{"compound": "gaseous O3⁺", "system": "doublet, much stretched, cation of: ozone", "method": "ωB97X-D3(BJ)", "remark": "DFT may falsely share the charge between the ion's pieces", "minimum Hirshfeld atomic charge q(O) [e]": 0.30, "most positive oxygen Hirshfeld atomic charge [e]": 0.37, "minimum Hirshfeld spin population on any O atom": -0.79, "maximum Hirshfeld spin population ρs(O)": 2.3}